| formula | space group | system | functional | result |
|---|---|---|---|---|
| titanite-type CaAlSiO<sub>4</sub>F | - | Ce<sub>Ca</sub> center | r²SCAN with HSE06 band edges | emission FWHM at room temperature for electron capture in charge state +2 0.72 eV |
| PtSi3P2 | P1 | (20-3) surface, ending in SiP over PtSi2P, from the bulk band edges | HSE06 | valence band maximum below the vacuum level 5.34 eV |